Within r2SCAN + SOC, ternary skutterudite Rh2Ge3Se3 (space group R-3) is found to have a valence spin splitting of 0.00 meV, a valence spin splitting coefficient α of 0.00 eV Å, a conduction spin splitting of 0.00 meV and a conduction spin splitting coefficient α of 0.00 eV Å. Within r2SCAN + SOC, triclinic NbBr3F6 (space group P-1) is found to have a valence spin splitting of 0.00 meV, a valence spin splitting coefficient α of 0.00 eV Å, a conduction spin splitting of 0.00 meV and a conduction spin splitting coefficient α of 0.00 eV Å.